Computed values

Compound	Symmetry	Functional	Result
C12H6MnN2O4	C2/c, monoclinic	r2SCAN+rVV10	stiffness coefficient c44 3.2 GPa; stiffness coefficient c55 3.9 GPa; stiffness coefficient c66 24.5 GPa; stiffness coefficient c15 -1.6 GPa; stiffness coefficient c25 -0.7 GPa; stiffness coefficient c35 -3.9 GPa
Cr2Pt6B	Fm-3m, cubic	r2SCAN	stiffness coefficient c11 292 GPa; stiffness coefficient c12 186 GPa; stiffness coefficient c44 50.1 GPa
V(BF4)2	C2/m, monoclinic	r2SCAN+U+rVV10	stiffness coefficient c46 -4.8 GPa
Ir4PdB4	P-1, triclinic	r2SCAN	stiffness coefficient c11 327 GPa; stiffness coefficient c12 184 GPa; stiffness coefficient c13 233 GPa; stiffness coefficient c22 344 GPa; stiffness coefficient c23 134 GPa; stiffness coefficient c33 314 GPa
C9H14ClNO4	P-1, triclinic	r2SCAN+rVV10	stiffness coefficient c11 29.2 GPa; stiffness coefficient c12 4.5 GPa; stiffness coefficient c13 8.2 GPa; stiffness coefficient c22 24.3 GPa; stiffness coefficient c23 7.5 GPa; stiffness coefficient c33 18.5 GPa
ScSnF7	P21	r2SCAN	stiffness coefficient c44 39.3 GPa; stiffness coefficient c55 22.3 GPa; stiffness coefficient c66 91.5 GPa; stiffness coefficient c15 0.6 GPa; stiffness coefficient c25 -4.2 GPa; stiffness coefficient c35 -10.1 GPa
C15H8ClFO2	P-1	r2SCAN+rVV10	stiffness coefficient c11 29.5 GPa; stiffness coefficient c12 5.5 GPa; stiffness coefficient c13 6.7 GPa; stiffness coefficient c22 23.1 GPa; stiffness coefficient c23 8.9 GPa; stiffness coefficient c33 27.0 GPa
Y4ScP5	I4/m, tetragonal	r2SCAN	stiffness coefficient c16 16.8 GPa